Calculated properties

* HfMoN<sub>2</sub> in #187: r2SCAN meta-GGA (remark: doubtful: it includes the strain energy of another functional's geometry) formation enthalpy -1.10 eV/atom
* Co<sub>3</sub>O<sub>4</sub> in #141, indium replacing cobalt (In<sub>Co</sub>) (6-fold site), 1 in 12: DFT (PBEsol) highest spin moment of any atom 2.328 μ_B